Calculated properties

According to DFT-HSE06, an O vacancy with 2 N in place of 2 O beside it near the interface of amorphous SiO2 on amorphous InGaZnO4 (6.4 Å into the amorphous InGaZnO4 from interface 1) (remark: one site in one model; a metastable level; a nearby site is lower; a lower state of another sort isn't counted; the defect moves or rebonds away from this site; includes a wider rearrangement of the stack; this method missed its lab check) has a thermodynamic charge-state transition energy (+1/0) measured from the valence band top of amorphous InGaZnO<sub>4</sub> of 1.49 eV.